[HSE06 hybrid DFT] NbO2I, Br-on-I substitution (Br_I) in a sheet, 25% Br (remark: doubtful): IP = 6.56 eV
[DFT-LDA] HfSSe (space group C2/m), sheet, 3 layers: IP = 5.98 eV
[PBEsol+D3(BJ)] Hg3Zn2Se2Te3 (space group Cm), (010) surface, 4.3 Å film: IP = 5.44 eV
[DFT (PBEsol)] ZnInScSe3 (010) surface (space group P21/m), 5.8 Å film: IP = 4.58 eV
[HSE06 hybrid DFT] TlSe-type InGaTe2 (space group I4/mcm), (100) surface, 8.3 Å film: IP = 5.51 eV
[DFT (PBEsol)] Mg5CaP4 (11-20) surface (space group P-3m1), 4.2 Å film: IP = 4.50 eV
[r2SCAN meta-GGA] Bi2NiF8, neutral F-site vacancy (V_F) (next to 2 Ni) in a sheet, 33-atom cell (remark: doubtful): IP = 4.90 eV
[DFT (PBEsol)] RbCaBrI2 (space group P21/m), (010) surface, 4.6 Å film: IP = 6.28 eV
[MS0] InZnAsTe (11-20) surface (space group R3m), 10.7 Å film: IP = 5.14 eV
[HSE06 hybrid DFT] AlSc5N6 (010) surface (space group Cmmm), 13.2 Å film: IP = 3.84 eV
[DFT-LDA] Al2Te3 (dialuminum tritelluride) (space group Cc), (010)-oriented surface, 19.0 Å film: IP = 5.01 eV
[DFT-LDA] Sn2TiZr2Se10 (space group C2/m), atomically thin sheet, 1 layer: IP = 5.90 eV
[vdW-DF-cx] B2PSb (11-20) surface (space group R3m), 8.6 Å film: IP = 4.90 eV
[r2SCAN meta-GGA] SrSbS2I (space group P21/m), (010) surface, 10.5 Å film: IP = 5.46 eV
[DFT (PBEsol)] orthorhombic AgCsCl2 (001) surface, 5.5 Å film: IP = 5.44 eV
[SCAN+rVV10] AcAt3 (0001) surface (space group P63/m), 12.3 Å film: IP = 5.84 eV
[DFT (PBEsol)] SrSbO2Cl (010) surface (space group P21/m), 6.2 Å film: IP = 5.30 eV
[r2SCAN meta-GGA] CsCaI3 (caesium calcium iodide) (space group R-3c), (10-10)-oriented surface, 5.0 Å film: IP = 6.65 eV
[DFT-LDA] AlIn2As3 (10-10) surface (space group P63mc), 10.9 Å film: IP = 5.11 eV
[DFT-LDA] ordered MgS0.5Se0.5 (100) surface (space group Pmmn), 3.8 Å film: IP = 5.75 eV
[MS0] ScYRb2S4, (11-20)-cut slab, about 8 Å thick, with K for the outermost Rb: IP = 4.78 eV
[optB86b-vdW] Bi2Te2Se (100) surface (space group P21/m), 12.3 Å film: IP = 5.14 eV
[r2SCAN meta-GGA] PtNi2F8 (110) surface (space group C2/m), 10.8 Å film (remark: not the ground state): IP = 6.78 eV
[DFT (PBEsol)] SnLiAs (10-11) surface (space group R-3m), 10.8 Å film: IP = 3.80 eV